Calculated properties

Task: estimate the HSE06 on r2SCAN geometries result for an O atom (bonded to 1 In and 2 Ga; 2.50 Å from the defect) at an O vacancy (charge +2; the missing O was bonded to 3 Ga; nearest metals Ga at 1.9 Å, Ga at 2.2 Å, Ga at 2.8 Å, Ga at 3.0 Å and Ga at 3.3 Å) in amorphous In-Ga oxide (In:Ga = 1:5) (remark: such values missed their lab check; a learned potential made the glass; includes a lasting rearrangement of the glass; the sign means little, as η is near 1).
Answer: C_Q (e²qQ/h) of ¹⁷O -4.50 MHz

Task: estimate the HSE06 on r2SCAN geometries result for an O atom (bonded to 3 Ga; 3.06 Å from the defect) at interstitial H (charge -1; as a hydroxyl; nearest metals Ga at 2.4 Å, Ga at 2.5 Å, Ga at 2.5 Å, In at 2.9 Å and Ga at 3.2 Å) in amorphous indium gallium oxide with an atomic In:Ga ratio of 1:2 (remark: such values missed their lab check; a learned potential made the glass; metals trap two of the electrons, and in HSE06 such forms are almost never as stable as charge +1).
Answer: C_Q (e²qQ/h) of ¹⁷O 5.66 MHz

Q: What does HSE06 on r2SCAN geometries give for an O atom (bonded to 3 Ga; 3.94 Å from the defect) at interstitial H (charge -1; as a hydroxyl; nearest metals Ga at 2.5 Å, Ga at 2.6 Å, Ga at 3.1 Å, Ga at 3.1 Å and Ga at 3.2 Å) in Ga2O3 (amorphous) (remark: such values missed their lab check; a learned potential made the glass; metals trap two of the electrons; includes a lasting rearrangement of the glass)?
A: The C_Q (e²qQ/h) of ¹⁷O is 5.95 MHz.

Q: What does HSE06 on r2SCAN geometries give for an O atom (bonded to 3 Ga; 3.60 Å from the defect) at interstitial H (charge +1; as a hydroxyl; nearest metals Ga at 2.5 Å, Ga at 2.6 Å, Ga at 2.6 Å, Ga at 2.7 Å and Ga at 3.3 Å) in amorphous gallium zinc oxide with an atomic Ga:Zn ratio of 5:1 (remark: such values missed their lab check; a learned potential made the glass; includes a lasting rearrangement of the glass)?
A: The C_Q (e²qQ/h) of ¹⁷O is -4.88 MHz.

Task: estimate the LAK on r2SCAN geometries result for an O atom (bonded to 3 Ga; 2.80 Å from the defect) at an O vacancy holding one H (charge -1; as H on metal; the missing O was bonded to 1 In, 2 Ga and 1 Zn; nearest metals Ga at 1.7 Å, Zn at 2.1 Å, In at 2.3 Å, Ga at 2.6 Å and Ga at 3.4 Å) in amorphous multicomponent oxide with In, Ga and Zn cations in a mole ratio of 1:4:1 (remark: such values missed their lab check; a learned potential made the glass; metals trap two of the electrons, and in HSE06 such forms are almost never as stable as charge +1; includes a lasting rearrangement of the glass).
Answer: C_Q (e²qQ/h) of ¹⁷O 5.88 MHz

Task: estimate the LAK on r2SCAN geometries result for an O atom (bonded to 2 Ga and 1 Zn; 2.56 Å from the defect) at an O vacancy with one H 2.8 Å away (charge -1; as H on metal; the missing O was bonded to 2 Ga and 1 Zn; the metals nearest to the vacant site are Ga at 1.5 Å, Ga at 1.5 Å, Zn at 2.6 Å, Ga at 3.5 Å and Zn at 3.5 Å) in amorphous Ga-Zn oxide (Ga:Zn = 2:1) (remark: such values missed their lab check; a learned potential made the glass; metals trap two of the electrons).
Answer: C_Q (e²qQ/h) of ¹⁷O 4.79 MHz

Q: What does LAK on r2SCAN geometries give for an O atom (bonded to 1 Ga and 3 Zn; to 1 Ga and 2 Zn without the defect; 2.42 Å from the defect) at interstitial H (charge -1; as H on metal; nearest metals Ga at 1.6 Å, In at 1.9 Å, Zn at 2.7 Å, Zn at 3.0 Å and Ga at 3.2 Å) in amorphous multicomponent oxide with In, Ga and Zn cations in a mole ratio of 2:1:3 (remark: such values missed their lab check; a learned potential made the glass; usually not the lowest form at this charge)?
A: The C_Q (e²qQ/h) of ¹⁷O is 1.59 MHz.